DFT results

| formula | space group | case | functional | remark | result | experimental value |
|---|---|---|---|---|---|---|
| NaCd2InS4 | I-42m | neutral In antisite on the Na site (In_Na), 32 atoms per supercell, pure elements as reference | r2SCAN+D3(BJ) | - | E_f 2.76 eV | - |
| Ti3GeN | Cmcm | neutral interstitial N (N_i), 30 atoms per supercell, pure elements as reference | optPBE-vdW | doubtful: it includes the strain energy of another functional's geometry | E_f 0.13 eV | - |
| SnSi5C6 | P-4m2 | Ga substituting for Sn, 1 in 4 | DFT-r2SCAN | - | lattice parameter a 3.133 Å; c lattice constant 13.50 Å; average of the 4 shortest interatomic distances from the doping site 2.034 Å; atomic volume change ΔΩ/Ω_0 -1.132 % | - |
| CsRbAuCl | R3m | - | DFT-HSE06 | - | calculated bandgap 3.26 eV | - |
| t-Se | - | substitutional Ge (Ge_Se), 3.7% Ge doping | optB88-vdW | - | calculated largest energy gap near the Fermi level 0.207 eV; calculated occupied-unoccupied gap 0.000 eV | undoped Se (P3121): band gap = 1.8 eV (0 K) |
| spinel Ni2GeO4 | - | Bi on the Ni site (Bi_Ni), substitution level 1/8 | DD-RSH-CAM | doubtful: the moment doesn't fit the electron count, so bands are partly filled on this k-mesh | calculated largest energy gap near the Fermi level 2.688 eV; calculated occupied-unoccupied gap 0.000 eV; net spin magnetisation per cell 13.75 μB; maximum spin magnetic moment on a single atom 1.850 μB | - |
| MgC2 | P42/mnm | Rh on the Mg site (Rh_Mg), substitution level 1/16 | DFT-HSE06 | - | lattice parameter a 3.918 Å; c lattice constant 4.902 Å; atomic volume change ΔΩ/Ω_0 -1.462 % | - |
| Hf3SnO8 | P-43m | - | DFT-r2SCAN | - | density 9.899 g/cc; mean nearest-neighbour distance 2.055 Å; average distance d_avg from Hf to the 8 nearest atoms 2.199 Å | - |
| NiAs-type AlAs | P63/mmc | Li substituting for Al, 1 in 18 | rMS-RPBEl | doubtful | N(E) within ~0.4 eV of E_F 0.308 states/eV per atom | - |
| Sc3Pd2Cu | P4/mmm | - | optB86b-vdW | doubtful: it includes the strain energy of another functional's geometry | formation energy from the elements -0.70 eV atom⁻¹ | - |
| LaCu2Sb2Se2O4 | I4/mmm | Li on the Cu site (Li_Cu), substitution level 1/8 | SOGGA | doubtful: it includes the strain energy of another functional's geometry | ΔE_sub -1.23 eV | - |
| BeLa3CrS7 | P63 | neutral vacant La site (Va_La), 24 atoms per supercell, pure elements as reference | DFT-r2SCAN | not the ground state | E_f 9.97 eV | - |
| TiCo2Si | - | (110)-cut slab, t ≈ 8 Å, outermost Co atoms replaced with Rh | HSEsol | - | calculated bandgap 0.00 eV | - |
| Cu2Al3 | P-3m1 | Nb on the Al site (Nb_Al) (11-fold site), substitution level 1/18 | DFT-PBEsol | doubtful | ΔE_sub 0.85 eV | - |
| Ti3Nb2Ru5 | P2/m | - | DFT-r2SCAN | - | N(E) within ~0.2 eV of E_F 0.621 states/eV per atom | - |
| Ba2BiTaO6 | R-3 | C on the O site (C_O), substitution level 1/18 | r2SCAN+rVV10 | - | net spin magnetisation per cell 2 μB; maximum spin magnetic moment on a single atom 1.282 μB | - |
| InGaSTe | P-3m1 | 2D form, 1L | OFR2 | doubtful | VBM depth below vacuum 5.03 eV | - |
| Sc2AgGa | Fm-3m | neutral vacant Sc site (Va_Sc), 32-atom supercell | TM | - | N(E) within ~0.4 eV of E_F 0.773 states/eV per atom | - |
| HgGa4As4S(11-20) slab | R3m | 6.0 Å thin film | AM05 | doubtful: it includes the strain energy of another functional's geometry | surface energy per unit area 0.57 J/m^2 | - |
| Sn3Se4(001) slab | C2/m | 6.2 Å thin film | DFT-PBEsol | - | EA 4.09 eV | - |
| Ca8Mg2In(100) slab | Imm2 | 8.2 Å thin film | DFT-r2SCAN | - | N(E) within ~0.2 eV of E_F 0.950 states/eV per atom | - |
| Zr3TiTe8 | - | As on the Te site (As_Te) (next to 1 Ti and 2 Zr) in a sheet, substitution level 1/24 | DFT-r2SCAN | - | vacuum work function 5.23 eV | - |
| YLuS3 | Cmcm | - | DFT-PBEsol | - | electron band mass 0.58 m0 | - |
| ScTi3(001) slab | Cmcm | 9.3 Å thin film | DFT-r2SCAN | - | mean nearest-neighbour distance 2.762 Å; vertical distance between the film's topmost and bottommost nuclei 7.716 Å; minimum interatomic distance 2.701 Å | - |
| MgRh2BiO6 | R3 | neutral vacant Rh site (Va_Rh) (site 1 of 2), 40-atom supercell | DFT-HSE06 | doubtful: the average over energy may be far from the value at the Fermi level itself, and can even change the other way | N(E) within ~0.4 eV of E_F 0.105 states/eV per atom | - |
| SnGe4SSe4(11-20) slab | R3m | 3.9 Å thin film | DFT-HSE06 | - | EA 3.65 eV | - |
| NbMoSe4 | C2/m | - | r2SCAN+D3(BJ) | - | average distance d_avg from Nb to the 6 nearest atoms 2.577 Å | - |
| InSb-IV | Cmcm | - | SG4 | - | N(E) within ~0.4 eV of E_F 0.362 states/eV per atom | - |
| Sc2RuCo | Fm-3m | (110) surface, 6.6 Å film | WC | - | N(E) within ~0.2 eV of E_F 1.284 states/eV per atom | - |
| Ca3Ni4Si4N3 | I4/mmm | - | DFT (LDA) | doubtful: it includes the strain energy of another functional's geometry | formation energy from the elements -1.01 eV atom⁻¹ | - |
| Ca5Ag2Al | Fmmm | neutral vacant Al site (Va_Al), 32-atom supercell | MGGAC | - | N(E) within ~0.4 eV of E_F 0.628 states/eV per atom | - |
| SrMgAu5(100) slab | I-4m2 | 10.7 Å thin film | mBEEF | - | vacuum work function 4.52 eV | - |